DFT results

compound & case & functional & remark & vibrational frequency of H in the fixed host (lowest of three modes) [cm⁻¹] & vibrational frequency of H in the fixed host (middle of three modes) [cm⁻¹] & vibrational frequency of H in the fixed host (highest of three modes) [cm⁻¹] \\
\hline
one hydrogen atom introduced into the amorphous Ta₇₅Si₂₅ structure & most stable position in a single cell, tantalum neighbors at 1.96, 1.96, 2.03 and 2.04 Å & DFT (r2SCAN) & a learned potential made the glass & 1024 & 1193 & 1318 \\